DFT results

Pd3Ag3Sn2 in Pmm2
functional: MACE-MPA-0 (machine-learned potential)
remark: without LO-TO splitting
highest phonon wavenumber at q = 0 (without LO–TO splitting): 157 cm-1

Ge2SbBiTe5 in P3m1
functional: HSEsol
remark: doubtful: the gap is so narrow that the bands may be crossed or inverted
calculated direct gap E_g,dir: 0.107 eV

Zn7S4Se3 in R3m, +1.5% (0001) biaxial strain
functional: DFT-PBEsol
strain energy: 3.758 meV/atom
mean in-plane stress σ_∥ (positive = tensile): 2.080 GPa

RuFe2Pd in P4/mmm, -0.8% uniaxial strain along [100]
functional: DFT-PBEsol
remark: doubtful
calculated energy gap: 0.00 eV

Ag2CuSn in P21/m
functional: PET-OMAD-S (machine-learned potential)
E_form: 0.00 eV atom⁻¹

AuBiNF in P3m1
functional: DFT-r2SCAN
calculated energy gap: 0.79 eV

ordered Sn1.5Ge0.5SiN4 in Pm, -1.6% (010) biaxial strain
functional: PBE+D3(BJ)
strain energy: 6.408 meV/atom
mean in-plane stress σ_∥ (positive = tensile): -4.739 GPa

zirconium disulfide, free-standing 2D crystal, uniaxially strained by +4% along a shortest lattice vector
functional: DFT-r2SCAN
strain energy: 14.13 meV/atom
in-plane uniaxial stress (+ tensile, − compressive): 2.832 N/m

β-silicon nitride, initial structure: P63
functional: DFT-PBEsol
mass density: 3.177 g cm⁻³
average nearest-neighbor distance: 1.737 Å
length of lattice vector a: 7.627 Å
lattice parameter c: 2.911 Å
shortest Si–X distance (X any atom): 1.734 Å
experimental value: density = 3200 kg/m³ (β), a = 7.608, c = 2.91 Å (β)

ordered InTe0.25Se0.5S0.25 in P3m1
functional: r²SCAN+rVV10
lowest Γ-point phonon frequency excluding acoustic modes (imaginary reported as negative): 17.88 cm-1

BaVSb2 in I4/mmm
functional: PET-OMat-S (machine-learned potential)
lowest Γ-point phonon frequency excluding acoustic modes (imaginary reported as negative): -43.82 cm-1

ZrSi2N4 in R3m, +2.4% (0001) biaxial strain
functional: HSE06@PBE
calculated energy gap: 3.52 eV

ordered PtGe0.25Si0.75 in Pm, -1.2% (100) biaxial strain
functional: DFT (LDA)
average volume per atom: 14.9 Å^3/atom

InGa5N6 in Cm, -1.5% (001) biaxial strain
functional: GFN1-xTB (tight binding)
average volume per atom: 13.4 Å^3/atom

SnCS4 in C2/m
functional: DFT-PBE
E_form: 0.13 eV atom⁻¹

Sc4TiN4P in Cm
functional: DFT-PBEsol
E_form: -1.81 eV atom⁻¹

Co4NiSi10 in C2/m, [001] axis strained uniaxially by +0.8%
functional: GFN1-xTB (tight binding)
strain energy: 0.225 meV/atom
uniaxial stress σ (positive in tension): 0.624 GPa

HfGeSi2O8 in P2/m
functional: DFT-PBE
remark: doubtful
average Hf-site bond length (6 nearest neighbors): 2.054 Å

Fe3NiB2 in Cmcm, +2% (001) biaxial strain
functional: DFT-PBEsol
calculated energy gap: 0.00 eV

ordered Ta0.5Nb0.5MoP2 in Amm2
functional: MACE-MPA-0 (machine-learned potential)
E_form: -0.78 eV atom⁻¹

Ca3PH3 in Pm-3m
functional: SevenNet-0 (machine-learned potential)
E_form: -0.56 eV atom⁻¹

WAl2B2 in Imm2
functional: PET-OMat-S (machine-learned potential)
average volume per atom: 12.7 Å^3/atom

SrCdF4 in R-3m
functional: DFT-PBEsol
length of lattice vector a: 3.957 Å
lattice parameter c: 19.24 Å
mass density: 5.269 g cm⁻³
average nearest-neighbor distance: 2.365 Å
d_min(Sr–first shell): 2.452 Å
maximum distance from Sr to its first-shell neighbors: 2.496 Å

CoAgCu2 in P2
functional: DFT-PBEsol
mass density: 9.726 g cm⁻³
average nearest-neighbor distance: 2.535 Å
length of lattice vector a: 4.414 Å
b: 5.307 Å
lattice parameter c: 4.502 Å
conventional-cell β: 107.9 deg